[one-shot HSE06 on r2SCAN+rVV10 orbitals and geometries] freestanding (001)-oriented Hf0.5Zr0.5O2 thin film 6 cation layers thick, cut from the ferroelectric orthorhombic Pca2_1 phase, c-axis polar, Hf and Zr planes alternating, (1×2) cell, 2 OH⁻ adsorbed at the positive polar face and 2 H⁺ at the negative polar face, 1 Ca substituted for Hf and 1 O vacancy in each 53 Å² cell, dopants in the first cation layer of the positive polar face (remark: the same calculation in r2SCAN+rVV10 missed its lab check; includes a lasting rearrangement of the host; includes a rearrangement of a face with the dopants in the middle): segregation energy from the film's middle (negative if favorable) = -0.455 eV per Ca